DFT results

Q: What does rev-vdW-DF2 give for SiH3Cl adsorbed on the Mo (110) facet (remark: some starts fell apart, so it may be short-lived)?
A: The smallest bond length between Si of the adsorbate and Mo of the surface is 2.50 angstrom, the smallest bond length between H of the adsorbate and Mo of the surface is 1.82 angstrom, the max. Si-H bond length (adsorbate) is 1.76 angstrom and the Si–Cl bond length in the adsorbate is 2.07 angstrom.